Computed values

Formula  Space group  Case  Theory  Remark  Work function φ [eV]
Ga$_5$Ir$_6$Ni  Immm  (001) slab, 12.7 Å thick layer  r2SCAN  doubtful  5.12
Nb$_2$Ti  I4/mmm  (110) slab, 11.5 Å thick layer  HSE06  -  4.67
Co$_3$Mo$_2$Si$_4$  Imm2  (100) slab, 7.7 Å thick layer  PBEsol  -  4.74
Al$_3$Hf$_3$IrSi$_2$  P$\bar{6}$2m  (10$\bar{1}$0) slab, 17.0 Å thick layer  HSE06  -  3.56
Ga$_2$Mg$_4$Sr  Cmmm  (100) slab, 6.8 Å thick layer  r2SCAN  -  3.58
cadmium oxide (CdO)  I4/mcm  (110) slab, 10.8 Å thick layer  LDA  doubtful  5.09
Ni2Au3CuSn6  P-31m  (11-20) surface, 3.6 Å film  HSE12  -  4.67
ZrPdAg  I4mm  (110) surface, 4.9 Å film  mBEEF  -  4.12
Ag$_5$Cu$_4$  Fmm2  (010) slab, 17.6 Å thick layer  r2SCAN  -  4.28
TaSnSe4  C2/m  sheet, 2 layers  r2SCAN  doubtful  5.36
Ba$_2$Bi$_4$Mg$_2$Sc  C2/m  (001) slab, 7.2 Å thick layer  r²SCAN+SOC  -  2.60
Al$_5$Co$_4$Fe  P4/mmm  (110) slab, 4.0 Å thick layer  HSE06  doubtful  4.32
Mo$_8$V$_3$  C2/m  (100) slab, 9.4 Å thick layer  BEEF-vdW  -  4.50
BCo$_2$GeY  I4mm  (100) slab, 5.6 Å thick layer  HSE12  doubtful  4.14
MgZnIn  P-6m2  (11-20) surface, 9.3 Å film  r²SCAN+SOC  -  4.17
Ba$_3$Ga$_2$  -  (110)-oriented slab, about 12 Å thick, with calcium in place of the outermost barium  HSE06  -  2.49
Pt5Cu6Zn  Immm  (001) surface, 17.1 Å film  PBEsol  -  5.31
Sr3P2  P-3m1  (10-10) surface, 4.4 Å film  HSE06  -  2.70
CaMgYZn  F$\bar{4}$3m  (110) slab, 7.8 Å thick layer  r2SCAN  -  3.40
AgAuPdSn  P3m1  (11$\bar{2}$0) slab, 7.7 Å thick layer  TM  -  4.36
BBi$_2$Pd$_6$  Fm$\bar{3}$m  (111) slab, 4.8 Å thick layer  PBEsol  -  4.66
AuHf$_2$Pt  -  (001)-oriented slab, ~13 Å thick, indexed on the ordered crystal's axes  HSE06  -  3.06
FeNiTe  -  $\mathrm{Mn_{Fe}}$ in a sheet, 1 out of 8  LDA  -  4.11
BiGa$_4$In  -  (11$\bar{2}$0)-oriented slab, about 7 Å thick, with tin in place of the outermost gallium  PBEsol  -  3.78
Au$_5$MgSr  I$\bar{4}$m2  (100) slab, 7.1 Å thick layer  HSE06  doubtful  4.32
GaPdY$_2$  Fm$\bar{3}$m  (110) slab, 9.9 Å thick layer  r2SCAN  -  3.39
BaBi$_2$Mg  P4/nmm  (100) slab, 7.0 Å thick layer  r2SCAN  -  3.88
Hf$_2$NiTa  P4/mmm  (110) slab, 6.6 Å thick layer  HSE06  -  4.12
In$_2$Pd  Fm$\bar{3}$m  (111) slab, 11.0 Å thick layer  HISS  -  4.01
ZrRuPdGa  I-4m2  (100) surface, 4.2 Å film  HSE06  -  3.91
AuSb$_2$Sn  Cmmm  (100) slab, 8.8 Å thick layer  vdW-DF3-opt2  -  4.80
Au$_2$Mg$_3$Pt  P4/mmm  (101) slab, 9.1 Å thick layer  TASK  -  3.40